Simulation summary

At the PET-MAD-S 1.6 (machine-learned potential) level, ZnAl2SnN4 (Pm) (+2% biaxial strain in the (001) plane) shows an energy relative to the unstrained cell of 10.31 meV/atom and a mean in-plane stress, positive in tension of 6.815 GPa.

At the SOGGA11 level, Ni₆Ag₂SnPb₁₁ (Pm) shows a density of states within about 0.4 eV of the Fermi level of 0.504 states/eV per atom.

According to HSE, Ti3MoCo2Si3 (Amm2) (-1% biaxial strain in the (001) plane) has a volume of 13.1 Å³ per atom.

At the r²SCAN level, ordered GaP₀.₈₇₅As₀.₁₂₅ (Fmm2) shows a hole mass (harmonic mean over directions) of 0.216 m_e.

At the HSE level, ZrTa₂SnSe₈ (P2/m) (under uniaxial strain of +2% in the [010] direction, other dimensions fixed) shows a theoretical band gap of 0.00 eV.

At the GGA-PBEsol level, CoNiCu (P3m1) (at p = 4 GPa) shows a change in volume of -1.835 %.

At the HSE level, ZrNbZn6 (Amm2) (remark: doubtful: it includes the strain energy of another functional's geometry) shows a formation energy of -0.21 eV per atom.

At the rev-vdW-DF2 level, ordered Ta₀.₂Nb₀.₈P (R-3m) (at p = 6 GPa) shows a volume of 15.7 Å³ per atom.

At the HSE level, Sr₂Pd₄ZnPb₃ (P-4m2) shows a lowest optical phonon at the zone centre (negative if imaginary) of -29.77 cm⁻¹.

According to WC, Zr₅Se₈ (R-3m) (keeping the Zr₅S₈ lattice) has a density of states within about 0.4 eV of the Fermi level of 0.385 states/eV per atom.

According to PBEsol+DMFT, rutile NbO₂ (P4₂/mnm) has a largest lasting moment of a d shell in the paramagnet of 0.160 μB, a largest instantaneous moment of a d shell of 1.438 μB and a mass enhancement of the quasiparticles of 1.176.

According to SevenNet-0 (machine-learned potential), ZnPb₂Sn₂Te₅ (R3m) has a volume of 32.0 Å³ per atom.

According to rSCAN, LiZn₂AlSe₄ (I-4) has a formation energy of -1.05 eV per atom.

At the GGA-PBEsol level, TiPdNiAl (P-6m2) (+1% biaxial strain in the (10-10) plane) (remark: doubtful: the differences between the cells may be largely numerical noise or rounding) shows a density of states within about 0.2 eV of the Fermi level of 0.742 states/eV per atom.

At the MS-PBEl level, Mg3HfTi2Ag6 (Cmmm) (+2% uniaxial strain along [100], other dimensions held) shows a density of states within about 0.4 eV of the Fermi level of 0.591 states/eV per atom, a spin polarisation near the Fermi level of 15.83 % and a largest spin moment on one atom of 0.991 μB.

According to r²SCAN, Ti₄InN₃ (P6₃/mmc) has an elastic constant C44 of 139.4 GPa, a Poisson's ratio (Hill average) of 0.216, a longitudinal speed of sound in a polycrystal of 8.001 km/s, a transverse speed of sound in a polycrystal of 4.817 km/s and an elastic Debye temperature of 695.5 K.

At the GGA-PBEsol level, Co₂AgNi₅ (P2) (under biaxial strain of -0.75% in the (001) plane) shows a density of states within about 0.2 eV of the Fermi level of 1.257 states/eV per atom, a spin polarisation near the Fermi level of -72.68 %, a largest spin moment on one atom of 1.706 μB, an energy relative to the unstrained cell of 1.813 meV/atom and a mean in-plane stress, positive in tension of -3.282 GPa.

At the OFR2 level, Ba₂SrFeS₆ (I4/m) (remark: doubtful: it includes the strain energy of another functional's geometry) shows a formation energy of -1.29 eV per atom.

At the HSE06+D3 level, POF (P2₁) (uniaxial [001] strain of +3.6%) shows a volume of 17.1 Å³ per atom.

According to PBEsol+DMFT, Hf3TiSe5Te3 (P3m1) (+0.8% uniaxial strain along [1-100]) has a largest lasting moment of a d shell in the paramagnet of 0.106 μB, a largest instantaneous moment of a d shell of 1.495 μB and a mass enhancement of the quasiparticles of 1.089.

At the WC level, MgFeSn (P4/nmm) (AFM ↑↑↓↓) (remark: doubtful) shows an energy relative to the parallel start of 41.08 meV per Fe atom.

At the HSE level, LiCu₂TaSeS₃ (Cm) shows a volume of 24.1 Å³ per atom.

According to r²SCAN+rVV10, Sc₃Hf₂TaIr₆ (Cmmm) has a volume of 16.7 Å³ per atom.

At the r²SCAN level, Cd₃Mg₃TeS₃Se₂ (Cm) shows a formation energy of -1.10 eV per atom.